With HSE06, we obtain for LiCN (space group P6₃mc) a calculated band gap of 6.6 eV.
Calculations on NaSnN (space group P6₃mc) (start: HSE06) with GW (G0W0@HSE06) yield a calculated band gap of 2.2 eV.
With r²SCAN+U, we obtain for fresnoite-type Ba₂VSi₂O₈ a calculated band gap of 2.4 eV.
With r²SCAN, we obtain for Li₅CuS₃ (space group Imm2) a calculated band gap of 2.6 eV.
Calculations on Cs₃CoO₃I (space group P-1) with r²SCAN+U+rVV10 yield a calculated band gap of 1.8 eV.
Calculations on KFe2P2 (space group I4/mmm) with r²SCAN yield a calculated band gap of 0.1 eV.
Calculations on NaInF₄ (space group P2/c) with HSE06 yield a calculated band gap of 6.8 eV.
Calculations on Lu₂Se₃ (space group C2/m) with optB86b-vdW yield a calculated band gap of 1.0 eV.
With r²SCAN, we obtain for VIr2 (space group Pnma) a calculated band gap of 0.0 eV.
With DD-r²SCANH with spin-orbit coupling, we obtain for CsHSO₃ (space group R3m) a calculated band gap of 10.5 eV.
Calculations on BiAuS₂ (space group R-3m) with HSE06 yield a calculated band gap of 0.3 eV.
With r²SCAN+U+rVV10, we obtain for CoO₂ (space group Pnnm) a calculated band gap of 0.0 eV.
Calculations on NaCaScO₃ (space group C2/m) with r²SCAN yield a calculated band gap of 4.4 eV.
Calculations on NaLi₂AlH₆ (space group P-3) with r²SCAN yield a calculated band gap of 4.0 eV.
With GGA-PBE, we obtain for Cs₃GdCl₆ (space group P-31c) a calculated band gap of 3.0 eV.
Calculations on chalcopyrite CuInSe2 (space group I-42d) with HSE06 yield a calculated band gap of 0.8 eV. Measurements on CuInSe2 (I-42d) find a band gap of 1.0 eV.
Calculations on TmAgTe2 (space group R3m) with HSE06 (remark: 4f levels left out) yield a calculated band gap of 1.3 eV.
With HSE06, we obtain for AgPtF₆ (space group P-1) a calculated band gap of 1.7 eV.
Calculations on Ta₂VWN₆ (space group Pmm2) with r²SCAN yield a calculated band gap of 0.0 eV.
With HSE06, we obtain for RbF₃ (space group R-3m) a calculated band gap of 4.3 eV.
Calculations on Zr₇Ta₅Si₆ (space group P-4m2) with GGA-PBE yield a calculated band gap of 0.0 eV.
Calculations on Ba₃La₄Bi₆ (space group R3) with GGA-PBE yield a calculated band gap of 0.4 eV.
With r²SCAN+U, we obtain for NaCrO₂(SO₄) (space group P2₁/m) a calculated band gap of 1.0 eV.
Calculations on CoReO4Br (space group R3m) with r²SCAN yield a calculated band gap of 1.6 eV.
With r²SCAN, we obtain for Mn2Ni2AsP (space group P-4m2) a calculated band gap of 0.0 eV.
With HSE06, we obtain for NbSe₂Br₂ (space group C2/m) a calculated band gap of 1.7 eV.
Calculations on Ba(OH)2 (space group Cm) with r²SCAN+rVV10 yield a calculated band gap of 3.8 eV.
With GGA-PBE, we obtain for K2Sn(OH)6 (space group R-3) a calculated band gap of 3.7 eV.
Calculations on CsLuO₂ (space group P6₃/mmc) with HSE06 yield a calculated band gap of 4.0 eV.
Calculations on CsLuTe2 (space group P63/mmc) with HSE06 yield a calculated band gap of 2.1 eV.
Calculations on Cs₂HfF₆ (space group P-3m1) with HSE06 yield a calculated band gap of 9.7 eV.
Calculations on Hg3Au2S4 (space group Pban) with r²SCAN yield a calculated band gap of 1.7 eV.